{"compound": "reaction IrCl(CO)3* + H* → Ir(CO)3* + HCl* on Si-terminated IrSi(011) (axes b < a < c) precovered with 10.2 H per nm²", "system": "1.57 nm² cell", "method": "rev-vdW-DF2", "remark": "this method missed its lab check on clean surfaces' barriers; the layer rearranges into a higher form than its reference, and a lower one may exist; only an estimate, as no saddle converged", "activation barrier from reactants adsorbed at infinite separation [eV]": 1.45, "change in apparent activation energy relative to the clean surface, both measured from the gas phase [eV]": 1.10}
{"compound": "the reaction SiCH3* + H* → CH4* + Si* on Ni/Si-terminated NiSi(010) (axes b < a < c)", "method": "rev-vdW-DF2", "remark": "this method missed its lab check", "activation barrier from reactants adsorbed at infinite separation [eV]": 1.99}